Simulation summary

Calculations on Bi2O2(BO3) (Cmc2_1) with r2SCAN yield a reflectance at 450 nm of 13 %, a reflectance at 550 nm of 13 %, a reflectance at 633 nm of 11 % and a reflectance at 650 nm of 12 %.
With r2SCAN, we obtain for Zr2Pt9Sn (P4/mmm) a reflectance at 450 nm of 61 %, a reflectance at 550 nm of 57 %, a reflectance at 633 nm of 58 % and a reflectance at 650 nm of 58 %.